Calculated properties

- Si: silicon with 2 B added and 3 Si removed, in charge state −2, structure 3c2d42: DFT-r2SCAN total energy change from the initial state 0.00 eV
- MgO: MgO with 1 B, 1 O and 2 H added, and 2 Mg removed, in charge state −1, structure 0c2d95: PBEsol total energy change from the initial state -7.65 eV
- MoS2: monolayer MoS2 with 3 Mo removed, structure ea8b5b: PBEsol total energy change from the initial state 5.14 eV
- GaN: GaN with 1 C added and 2 N removed, in charge state −1, structure 6dc5cc: PBEsol total energy change from the initial state -4.31 eV
- Ge: the Ge(001) surface with 1 Cl, 1 Ge, 1 S and 2 H added, structure 88ce15: PBEsol total energy change from the initial state -2.63 eV
- SiO2: α-quartz with 1 B, 2 O and 1 H added, structure b1cd42: DFT-r2SCAN total energy change from the initial state -14.52 eV
- ZrO2: monoclinic ZrO2 with 2 H added, structure f25f1d: PBEsol total energy change from the initial state -0.37 eV
- Cu: the Cu(111) surface with 1 Cl, 2 O and 1 H added, structure adae8d: DFT-r2SCAN total energy change from the initial state -0.99 eV
- HfO2: monoclinic HfO2 with 1 F, 3 O and 1 Si added, and 1 Hf removed, in charge state −1, structure 7dbe5e: PBEsol total energy change from the initial state 0.40 eV
- AlN: AlN with 1 Ge added, and 1 Al and 2 N removed, in charge state −1, structure 6d68fb: PBEsol total energy change from the initial state -0.77 eV
- Al2O3: α-Al2O3 with 1 C, 1 N and 1 H added, and 1 Al removed, in charge state −1, structure 2a62a7: PBEsol total energy change from the initial state -0.05 eV
- SiC: 4H-SiC with 3 C added and 1 Si removed, structure 03d1a6: PBEsol total energy change from the initial state -2.81 eV
- GaSb: GaSb with 2 Si added, and 1 Ga and 2 Sb removed, in charge state −2, structure d1a7f8: PBEsol total energy change from the initial state -0.40 eV
- TiN: the TiN(001) surface with 1 O and 2 H added, and 1 Ti removed, structure da1e3b: PBEsol total energy change from the initial state -1.42 eV
- InSe: monolayer InSe with 1 F and 2 O added, structure 2264e0: DFT-r2SCAN total energy change from the initial state -5.50 eV